{"compound": "FePd₆Sb", "space_group": "P4/mmm", "system": "-1.5% isotropic strain within the (001) plane", "method": "DFT-PBEsol", "calculated energy band gap [eV]": 0.00}
{"compound": "Mg₂CdZnSe₄", "space_group": "I4̄2m", "method": "DFT-r2SCAN", "formation energy [eV per atom]": -1.13}